According to optB88-vdW, CsI3(001) surface [Pnma] (10.1 Å film) has a surface energy of 0.21 J/m².

At the DFT (PBE) level, ordered InP0.5Sb0.5(11-20) surface [R3m] (8.9 Å film) shows a surface energy of 0.35 J/m².

At the revPBE level, corundum-type Ga2O3(0001) surface (6.8 Å film) (remark: doubtful: it includes the strain energy of another functional's geometry) shows a surface energy of 0.82 J/m².

According to Stillinger-Weber (force field), zincblende CdSe(110) surface [F-43m] (10.8 Å film) has a surface energy of 0.78 J/m².